Calculated properties

## WTaS₃Te (P3m1)
PBE+D3(BJ) results
density of states N(E) averaged over approximately EF ± 0.2 eV: 0.426 states/eV per atom

## CuSrPbO₃ (Imm2)
GGA-PBE results
density of states N(E) averaged over approximately EF ± 0.2 eV: 0.120 states/eV per atom

## NbZrN₂ (P-6m2)
GGA-PBEsol results
density of states N(E) averaged over approximately EF ± 0.2 eV: 0.377 states/eV per atom
mean Fermi velocity ⟨vF⟩: 4.332 10⁵ m/s

## AgCu3Ni2Sn2 (Amm2), +1.5% biaxial strain in the (010) plane
DFT-LDA results
density of states N(E) averaged over approximately EF ± 0.2 eV: 0.467 states/eV per atom

## GaZn₂Si (Fm-3m), at 12 GPa
GGA-PBEsol results
remark: doubtful
density of states N(E) averaged over approximately EF ± 0.2 eV: 0.411 states/eV per atom
mean Fermi velocity ⟨vF⟩: 11.26 10⁵ m/s

## ordered Zr₀.₂₅Ti₀.₇₅Si₀.₇₅Ge₀.₂₅ (Pm), -0.75% biaxial strain in the (010) plane
GGA-PBE results
density of states N(E) averaged over approximately EF ± 0.2 eV: 0.284 states/eV per atom
E_strain: 1.359 meV per atom
average of the two in-plane principal stresses (tension taken as positive): -1.952 GPa

## Ga₆VNb (C2/m), +6.75% shear strain between [100] and [010]
GGA-PBE results
density of states N(E) averaged over approximately EF ± 0.2 eV: 0.201 states/eV per atom

## InBSb2 (P-4m2), +2% biaxial strain in the (001) plane, other dimensions held
GGA-PBE results
density of states N(E) averaged over approximately EF ± 0.2 eV: 0.141 states/eV per atom
E_strain: 7.428 meV per atom
average of the two in-plane principal stresses (tension taken as positive): 2.141 GPa